DFT results

r2SCAN meta-GGA run on Ga3InP2Sb2 (Cmm2), on the lattice of InAl3P2Sb2 finished: Hill-averaged shear modulus GH = 37.62 GPa, E_Hill = 93.53 GPa, Poisson's ratio (Voigt–Reuss–Hill average) = 0.243, longitudinal wave velocity of the polycrystalline aggregate = 4.688 km s⁻¹, polycrystalline shear wave velocity = 2.732 km s⁻¹